Computed values

Within LAK, Zn2STe (P-4m2) ((001)-plane biaxial strain: +3%, cell clamped out of plane) is found to have a strain-induced change in total energy of 19.23 meV/atom and an average in-plane stress (tensile positive) of 3.791 GPa.